[LDA] cubic perovskite SnPbO₃: Voigt–Reuss–Hill shear modulus = 92.50 GPa, Hill-averaged Young's modulus = 237.2 GPa, C11 = 329.3 GPa, C12 = 107.4 GPa, C44 = 81.88 GPa